Simulation summary

[r²SCAN] LaNi2In(001) surface (space group Pmma), top layer In, then La: surface energy = 0.66 J m⁻²